First-principles data

ZnGa2 (space group P4/mmm); DFT (LDA); theoretical energy band gap 0.00 eV
Pt2Al3 (space group P-3m1), -2.4% biaxial strain in the (0001) plane; DFT-r2SCAN; softest optical mode frequency at q = 0 (negative if unstable) 119.5 cm-1
ruthenium tetroxide (RuO4) (space group P-43n), at 0.5 GPa; r²SCAN+D3(BJ); direction-averaged hole mass m_h (harmonic mean) 3.509 m₀
PdNiGeSi (space group Pm); SevenNet-0 (machine-learned potential); VRH shear modulus G 29.22 GPa; Hill-averaged Young's modulus 81.97 GPa
pentatungsten trisilicide (W5Si3) (space group I4/mcm); DFT (LDA); theoretical energy band gap 0.00 eV [experiment: band gap 0 eV (a metal, no gap)]
ScInO3 (space group R32); DFT-PBEsol (remark: doubtful); direction-averaged hole mass m_h (harmonic mean) 1.375 m₀
HgGa2As2 (space group Cmmm); DFT-r2SCAN (remark: doubtful: the k-mesh, or the interpolation on it, may be too coarse); electronic density of states near the Fermi level (within about 0.2 eV) 0.392 states/eV per atom
Lu4Ag2LiCuS8 (space group Cm); PBEsol+D3(BJ); direction-averaged hole mass m_h (harmonic mean) 0.534 m₀
AuInS2 (space group P3m1); DFT-PBEsol; electronic density of states near the Fermi level (within about 0.2 eV) 0.179 states/eV per atom; average v_F 3.900 10⁵ m/s
rhombohedral BiAlO3 (space group R3c), at 10 GPa; DFT-PBEsol; change in cell volume -6.002 %
CaI2 (space group Pnnm); HSE06@PBE; theoretical direct band gap 4.627 eV
NaLiAl2O4 (space group Pc), +2% biaxial strain in the (100) plane, other dimensions held; DFT-PBE; direction-averaged hole mass m_h (harmonic mean) 2.761 m₀; E(ε) − E(0) 2.385 meV/atom; half-trace of the in-plane stress tensor (compression negative) 1.610 GPa
Ti3Nb2N5 (space group R-3m), -3.6% biaxial strain in the (10-10) plane, other dimensions held; PW91; electronic density of states near the Fermi level (within about 0.2 eV) 0.371 states/eV per atom
zinc metagermanate ilmenite, +1% biaxial strain in the (10-10) plane; PET-OMAD-S (machine-learned potential); average volume per atom 10.0 A^3/atom
AgCuBr2 (space group P3m1), +1.5% biaxial strain in the (0001) plane; PET-OMat-S (machine-learned potential); E(ε) − E(0) 1.441 meV/atom; half-trace of the in-plane stress tensor (compression negative) 0.583 GPa
Ca2TiRuO6 (space group P4/mmm); MACE-MPA-0 (machine-learned potential); average volume per atom 12.0 A^3/atom